DFT results

Calculations on ScGeSbTe4 in P2 with PET-OMat-S (machine-learned potential) yield a highest zone-centre vibration of the computed cell of 199.6 cm⁻¹ and an energy relative to the F222 order of 10.56 meV/atom.